DFT results

## monoclinic IrNi$_3$La$_4$ (Pm)
PBEsol results
E$_f$: -0.3 eV/atom

## tetragonal Sn$_2$CdMgAs$_4$ (I$\bar{4}$)
PBEsol results
E$_f$: -0.2 eV/atom

## tetragonal Ga$_2$AgHf$_3$ (P4/mmm)
PBEsol results
E$_f$: -0.3 eV/atom

## K2Na2Cu4TeSe3 (Cm)
r2SCAN results
E$_f$: -0.7 eV/atom

## monoclinic Ga$_2$In$_2$TeSe$_2$S (Cm)
r2SCAN+rVV10 results
E$_f$: -0.6 eV/atom

## Hf3TiZn4 (Im-3m)
HSE06 results
E$_f$: -0.2 eV/atom

## tetragonal Al$_4$Ir$_6$VTa (I4/mmm)
PET-MAD-S 1.6 (machine-learned potential) results
E$_f$: -0.9 eV/atom

## orthorhombic Ag$_2$InSb (Pmmm)
PBEsol results
E$_f$: 0.1 eV/atom

## orthorhombic ZnCuRbSe$_2$ (Cmme)
PBEsol results
E$_f$: -0.7 eV/atom

## GeSi4 (C2/m)
PBEsol results
E$_f$: 0.0 eV/atom

## InGa5PAs5 (Pmm2)
HSE06 results
remark: doubtful: it includes the strain energy of another functional's geometry
E$_f$: -0.4 eV/atom

## orthorhombic In$_6$NP$_5$ (Pmm2)
r2SCAN results
E$_f$: -0.3 eV/atom

## orthorhombic In$_4$Sr$_3$ (Immm)
WC results
remark: doubtful: it relaxed to a cell whose proportions differ from the given one's by over 8%
E$_f$: -0.5 eV/atom

## hexagonal Pt$_6$TaSi$_4$ (P$\bar{6}$m2)
PET-OMat-S (machine-learned potential) results
E$_f$: -0.6 eV/atom

## trigonal AlInBaGe$_2$ (P3m1)
r2SCAN results
E$_f$: -0.4 eV/atom

## trigonal HgNaCsF$_6$ (P3m1)
r2SCAN results
E$_f$: -1.9 eV/atom

## cubic Ba$_4$Te$_3$O (Pm$\bar{3}$m)
r2SCAN+D3(BJ) results
E$_f$: -2.0 eV/atom

## monoclinic magnesium hexafluorotitanate (C2/m)
r2SCAN+D3(BJ)-ATM results
E$_f$: -3.8 eV/atom

## cubic GaAlY$_6$CN (F$\bar{4}$3m)
MS-B86bl results
E$_f$: -0.8 eV/atom

## orthorhombic Al$_2$ScN$_3$ (Immm)
LDA results
remark: doubtful: it includes the strain energy of another functional's geometry
E$_f$: -1.7 eV/atom

## In4AlGaP2Sb4 (P1)
HSE06 results
E$_f$: -0.3 eV/atom

## W2IrNi (Pmmm)
LDA results
E$_f$: -0.1 eV/atom

## monoclinic TiLa$_2$MgO$_6$ (C2/m)
MACE-MPA-0 (machine-learned potential) results
E$_f$: -3.4 eV/atom

## LaTiPd2 (P4/mmm)
HSE06 results
remark: doubtful: it includes the strain energy of another functional's geometry
E$_f$: -0.7 eV/atom

## tetragonal AgZr$_4$Mg (P4/mmm)
SevenNet-l3i5 (machine-learned potential) results
E$_f$: -0.1 eV/atom

## orthorhombic lutetium monosilicide (Cmcm)
HSE06 results
E$_f$: -0.9 eV/atom

## tetragonal AlPtCoTi (I$\bar{4}$m2)
PBEsol results
E$_f$: -0.8 eV/atom

## tetragonal Pd$_2$NbTi$_3$ (P4/mmm)
BEEF-vdW results
E$_f$: -0.3 eV/atom

## rhombohedral In$_2$YCsI$_6$ (R3)
optB86b-vdW results
remark: doubtful: it includes the strain energy of another functional's geometry
E$_f$: -1.3 eV/atom

## Ba3SnTe4 (Pm-3m)
PBEsol results
E$_f$: -1.3 eV/atom

## trigonal Sn$_2$YN$_3$ (P$\bar{3}$m1)
HSE06 results
E$_f$: 0.0 eV/atom

## orthorhombic CuAuSc (Cmcm)
N12 results
E$_f$: -0.4 eV/atom